Calculated properties

Task: estimate the r2SCAN+rVV10 result for SiMe3Cl adsorbed on fluorinated β-Ga2O3(010), with 2.9 terminal F and 8.7 bridging F per nm² (non-dissociative adsorption, θ = 0.73 nm⁻²) (remark: not checked against measurements; the surface is metastable, as it has a lower form; at best metastable, as a reacted form is lower in r2SCAN+rVV10).
Answer: E_slab+ads − E_slab − E_ads,free -1.06 eV